DFT results

crystal & symmetry & method & result \\
\hline
CaGeBr$_{4}$ & C2/m & r2SCAN+rVV10 & electrons per atom (filled shells, Ge 4s) 2.0; band centre from the valence band top (filled shells, Ge 4s) -6.05 eV; electrons per atom (filled shells, Ge 4p) 1.6; electrons per atom (filled shells, Br 4p) 5.5; band centre from the valence band top (filled shells, Br 4p) -2.16 eV \\
K5AgO2Cl2 & Cmmm & r2SCAN+rVV10 & electrons per atom (filled shells, Cl 3p) 5.7; band centre from the valence band top (filled shells, Cl 3p) -3.63 eV \\
Al$_{2}$Au$_{7}$Cu$_{2}$ & Immm & r2SCAN & electrons per atom (filled shells, Cu 3d) 9.8; band centre from the Fermi level (filled shells, Cu 3d) -2.90 eV; electrons per atom (filled shells, Au 5d) 9.7; band centre from the Fermi level (filled shells, Au 5d) -4.80 eV; electrons per atom (filled shells, Al 3p) 2.5; band centre from the Fermi level (filled shells, Al 3p) -4.47 eV \\
Pd$_{4}$CuSe$_{8}$ & F$\bar{4}$3m & r2SCAN & electrons per atom (filled shells, Cu 3d) 9.7; band centre from the Fermi level (filled shells, Cu 3d) -2.70 eV; electrons per atom (filled shells, Pd 4d) 8.7; band centre from the Fermi level (filled shells, Pd 4d) -4.22 eV; electrons per atom (filled shells, Se 4p) 4.4; band centre from the Fermi level (filled shells, Se 4p) -3.58 eV \\
PuCa$_{3}$Cs$_{4}$Cl$_{12}$ & Im$\bar{3}$m & r2SCAN+U & electrons per atom (filled shells, Cs 5p) 6.0; band centre from the valence band top (filled shells, Cs 5p) -10.86 eV; electrons per atom (filled shells, Pu 6d) 1.0; band centre from the valence band top (filled shells, Pu 6d) -6.29 eV; electrons per atom (filled shells, Pu 5f) 6.0; band centre from the valence band top (filled shells, Pu 5f) -0.34 eV \\
Ga$_{2}$BiOF$_{7}$ & Imm2 & r2SCAN & electrons per atom (filled shells, Ga 4p) 0.6; band centre from the valence band top (filled shells, Ga 4p) -4.07 eV; electrons per atom (filled shells, O 2p) 5.0; band centre from the valence band top (filled shells, O 2p) -1.68 eV; electrons per atom (filled shells, F 2p) 5.6; band centre from the valence band top (filled shells, F 2p) -2.93 eV \\
Ni$_{2}$ScTh$_{2}$ & P4/mbm & r2SCAN & electrons per atom (filled shells, Th 6d) 3.2; band centre from the Fermi level (filled shells, Th 6d) -2.12 eV; electrons per atom (filled shells, Th 5f) 0.5; band centre from the Fermi level (filled shells, Th 5f) -1.47 eV; electrons per atom (filled shells, Sc 3d) 1.7; band centre from the Fermi level (filled shells, Sc 3d) -1.35 eV \\
TiCrO$_{3}$ & P1 & r2SCAN+U & electrons per atom (filled shells, Cr 3d) 4.1; band centre from the valence band top (filled shells, Cr 3d) -3.77 eV; electrons per atom (filled shells, Ti 3d) 2.1; band centre from the valence band top (filled shells, Ti 3d) -3.45 eV; electrons per atom (filled shells, O 2p) 5.0; band centre from the valence band top (filled shells, O 2p) -5.20 eV \\
TiCu4Zn & F-43m & r2SCAN & electrons per atom (filled shells, Ti 3d) 3.0; band centre from the Fermi level (filled shells, Ti 3d) -1.94 eV; electrons per atom (filled shells, Cu 3d) 9.7; band centre from the Fermi level (filled shells, Cu 3d) -3.36 eV; electrons per atom (filled shells, Zn 3d) 10; band centre from the Fermi level (filled shells, Zn 3d) -7.37 eV \\
Mo$_{2}$HoKO$_{8}$ & Pbcn & r2SCAN & electrons per atom (filled shells, O 2p) 4.8; band centre from the valence band top (filled shells, O 2p) -2.05 eV \\
CsK$_{2}$C$_{2}$O$_{6}$ & C2/m & r2SCAN & electrons per atom (filled shells, Cs 5p) 6.0; band centre from the Fermi level (filled shells, Cs 5p) -7.05 eV; electrons per atom (filled shells, K 3p) 6.0; band centre from the Fermi level (filled shells, K 3p) -12.14 eV; electrons per atom (filled shells, C 2p) 1.4; band centre from the Fermi level (filled shells, C 2p) -5.91 eV \\
LaAuSnTe3 & Cmcm & r2SCAN+rVV10 & electrons per atom (filled shells, La 5d) 2.0; electrons per atom (filled shells, La 4f) 0.2; band centre from the valence band top (filled shells, La 4f) -1.47 eV; electrons per atom (filled shells, Au 5d) 9.7; band centre from the valence band top (filled shells, Au 5d) -4.25 eV; electrons per atom (filled shells, Sn 5s) 1.9 \\
YSc6Zr2 & P-6m2 & r2SCAN & electrons per atom (filled shells, Y 4d) 2.3; band centre from the Fermi level (filled shells, Y 4d) -1.18 eV; electrons per atom (filled shells, Sc 3d) 1.8; band centre from the Fermi level (filled shells, Sc 3d) -0.91 eV; electrons per atom (filled shells, Zr 4d) 3.1; band centre from the Fermi level (filled shells, Zr 4d) -1.17 eV \\
N$_{2}$TeSe$_{2}$ & C2/m & r2SCAN+rVV10 & electrons per atom (filled shells, Se 4p) 4.3; band centre from the valence band top (filled shells, Se 4p) -2.26 eV \\
AuPdO$_{2}$ & C2/m & r2SCAN & electrons per atom (filled shells, Pd 4d) 8.3; band centre from the Fermi level (filled shells, Pd 4d) -3.48 eV; electrons per atom (filled shells, Au 5d) 9.4; band centre from the Fermi level (filled shells, Au 5d) -3.45 eV; electrons per atom (filled shells, O 2p) 4.9; band centre from the Fermi level (filled shells, O 2p) -5.11 eV \\
K2CdZn2Te4 & C2/m & r2SCAN+rVV10 & electrons per atom (filled shells, Te 5s) 1.9; band centre from the valence band top (filled shells, Te 5s) -10.96 eV; electrons per atom (filled shells, Te 5p) 5.1; band centre from the valence band top (filled shells, Te 5p) -2.27 eV \\
monoclinic Na$_{2}$PuSe$_{6}$Zr$_{2}$ & C2/m, No. 12 & r2SCAN+rVV10 & electrons per atom (filled shells, Pu 6d) 2.1; electrons per atom (filled shells, Pu 5f) 5.4; band centre from the Fermi level (filled shells, Pu 5f) -0.93 eV; electrons per atom (filled shells, Zr 4d) 2.7; electrons per atom (filled shells, Se 4p) 4.7; band centre from the Fermi level (filled shells, Se 4p) -3.60 eV \\
UInRbCl$_{6}$ & P$\bar{3}$1c & r2SCAN+U & electrons per atom (filled shells, Rb 4p) 6.0; band centre from the valence band top (filled shells, Rb 4p) -10.04 eV; electrons per atom (filled shells, In 5s) 2.0; band centre from the valence band top (filled shells, In 5s) -1.90 eV; electrons per atom (filled shells, In 5p) 0.7; electrons per atom (filled shells, U 6d) 2.1 \\
Rh$_{3}$Er$_{2}$Ge & R$\bar{3}$m & r2SCAN & electrons per atom (filled shells, Er 5d) 2.0; band centre from the Fermi level (filled shells, Er 5d) -2.74 eV; electrons per atom (filled shells, Rh 4d) 8.4; band centre from the Fermi level (filled shells, Rh 4d) -2.64 eV; electrons per atom (filled shells, Ge 4s) 1.3; band centre from the Fermi level (filled shells, Ge 4s) -9.77 eV \\
spinel zinc ferrite & - & r2SCAN+U & electrons per atom (filled shells, Zn 3d) 9.9; band centre from the valence band top (filled shells, Zn 3d) -4.71 eV; electrons per atom (filled shells, Fe 3d) 5.6; band centre from the valence band top (filled shells, Fe 3d) -5.89 eV; electrons per atom (filled shells, O 2p) 5.3; band centre from the valence band top (filled shells, O 2p) -3.10 eV \\
C$_{5}$H$_{5}$F$_{3}$N$_{2}$O$_{3}$ & P2$_{1}$/c & r2SCAN+rVV10 & electrons per atom (filled shells, C 2p) 2.0; band centre from the valence band top (filled shells, C 2p) -6.06 eV; electrons per atom (filled shells, H 1s) 0.5; band centre from the valence band top (filled shells, H 1s) -6.92 eV; electrons per atom (filled shells, O 2p) 4.8; band centre from the valence band top (filled shells, O 2p) -3.08 eV \\
Pt6BBi2 & C2/m & r2SCAN & electrons per atom (filled shells, Pt 5d) 9.0; band centre from the Fermi level (filled shells, Pt 5d) -3.51 eV; electrons per atom (filled shells, B 2p) 2.4; band centre from the Fermi level (filled shells, B 2p) -5.39 eV; electrons per atom (filled shells, Bi 6s) 1.9; band centre from the Fermi level (filled shells, Bi 6s) -11.13 eV \\
C12H8N2O4Se & C2/c & r2SCAN+rVV10 & electrons per atom (filled shells, C 2p) 2.8; band centre from the valence band top (filled shells, C 2p) -5.20 eV; electrons per atom (filled shells, H 1s) 0.7; band centre from the valence band top (filled shells, H 1s) -6.32 eV; electrons per atom (filled shells, O 2p) 4.4; band centre from the valence band top (filled shells, O 2p) -4.05 eV \\
KCrSnSe4 & Pm & r2SCAN+rVV10 & electrons per atom (filled shells, K 3p) 6.0; band centre from the valence band top (filled shells, K 3p) -13.73 eV; electrons per atom (filled shells, Cr 3d) 4.7; band centre from the valence band top (filled shells, Cr 3d) -1.82 eV; electrons per atom (filled shells, Sn 5s) 1.3; band centre from the valence band top (filled shells, Sn 5s) -7.51 eV \\
CoAcC$_{2}$ & Amm2 & r2SCAN & electrons per atom (filled shells, C 2p) 3.2; band centre from the Fermi level (filled shells, C 2p) -4.85 eV \\
AuBi$_{3}$Se$_{2}$ & P$\bar{3}$m1 & r2SCAN+rVV10 & electrons per atom (filled shells, Bi 6s) 1.9; band centre from the Fermi level (filled shells, Bi 6s) -10.79 eV; electrons per atom (filled shells, Bi 6p) 2.8; band centre from the Fermi level (filled shells, Bi 6p) -3.32 eV; electrons per atom (filled shells, Au 5d) 9.6; band centre from the Fermi level (filled shells, Au 5d) -5.03 eV \\
Sn$_{2}$RhBa$_{2}$ & C2/m & r2SCAN & electrons per atom (filled shells, Sn 5p) 3.3; band centre from the Fermi level (filled shells, Sn 5p) -1.86 eV \\
V5Mo2 & C2/m & r2SCAN & electrons per atom (filled shells, V 3d) 3.9; band centre from the Fermi level (filled shells, V 3d) -1.44 eV; electrons per atom (filled shells, Mo 4d) 5.5; band centre from the Fermi level (filled shells, Mo 4d) -2.21 eV \\
NdSI (neodymium sulfide iodide) & R$\bar{3}$m & r2SCAN+rVV10 & electrons per atom (filled shells, Nd 5d) 1.8; electrons per atom (filled shells, S 3p) 4.7; band centre from the valence band top (filled shells, S 3p) -1.93 eV; electrons per atom (filled shells, I 5p) 5.3; band centre from the valence band top (filled shells, I 5p) -1.59 eV \\
Mn$_{5}$As & C2/m & r2SCAN & electrons per atom (filled shells, Mn 3d) 5.7; band centre from the Fermi level (filled shells, Mn 3d) -3.10 eV; electrons per atom (filled shells, As 4s) 1.7; band centre from the Fermi level (filled shells, As 4s) -12.27 eV; electrons per atom (filled shells, As 4p) 4.1; band centre from the Fermi level (filled shells, As 4p) -4.81 eV \\
PtLa$_{3}$Te$_{2}$ & I4/mmm & r2SCAN+rVV10 & electrons per atom (filled shells, Te 5s) 1.6; band centre from the Fermi level (filled shells, Te 5s) -11.99 eV; electrons per atom (filled shells, Te 5p) 4.4; band centre from the Fermi level (filled shells, Te 5p) -3.68 eV \\
RuAg$_{2}$CaF$_{8}$ & P2/m & r2SCAN & electrons per atom (filled shells, Ag 4d) 9.9; band centre from the valence band top (filled shells, Ag 4d) -1.10 eV; electrons per atom (filled shells, Ru 4d) 5.6; band centre from the valence band top (filled shells, Ru 4d) -3.65 eV; electrons per atom (filled shells, F 2p) 5.6; band centre from the valence band top (filled shells, F 2p) -4.47 eV \\